Simulation summary

## IrPd2NiGe2 in P-4m2, (001) surface, 12.9 Å film
DFT-PBE results
workfunction: 4.62 eV

## PtAuSn8, (010) film, about 12 Å thick (on the ordered crystal's own axes), with Ge for the outermost Sn
DFT-PBE results
workfunction: 4.30 eV

## SrZn2N2 in No. 10, (110) surface plane, 7.6 Å thick
vdW-DF results
remark: doubtful
workfunction: 2.83 eV

## HfSiTe, I substituting for Te in a sheet, under +0.5% of biaxial strain in its plane, 1 in 8
DFT-PBEsol results
remark: doubtful
workfunction: 4.63 eV